fcc Cu bicrystal with an asymmetric 52.2° Σ75 boundary (3 -4 0)∥(2 -11 10) and interstitial N at the boundary, site ranked 82 of 90 from the most stable by a learned potential, 1.04 solute atoms per nm² by RPBE (remark: not checked against measurements) -> ΔE_seg (reference: solute at its most stable site in bulk Cu, negative = favourable) 0.02 eV